First-principles data

(10-10)-oriented hexagonal close-packed aluminum surface, 12.3 Å film | PW91 | near-Fermi-level density of states (DOS, window half-width ≈ 0.2 eV): 0.433 states/eV per atom